Computed values

1. TaRuCoNi (F-43m): PET-OMat-S (machine-learned potential) average volume per atom 13.6 Å³/atom